First-principles data

[r2SCAN] Zn2VO4 (space group Imma, #74): largest atomic magnetic moment = 0.77 μ_B, net magnetization = 0.00 T, energetic preference for ferromagnetism over the lowest-lying alternative ordering = -16 meV per magnetic atom
[r²SCAN+U] GaCrF6 (space group R-3, #148): largest atomic magnetic moment = 2.42 μ_B, net magnetization = 0.38 T, energetic preference for ferromagnetism over the lowest-lying alternative ordering = 1 meV per magnetic atom